DFT results

Compound; Space group; Theory; Remark; Mixing enthalpy with respect to P3m1 GaAlNAs and P3m1 GaBNAs [meV atom⁻¹]
trigonal Ga₄Al₃BN₄As₄; P3m1; r2SCAN+rVV10; doubtful: it includes the strain energy of another functional's geometry; 37.82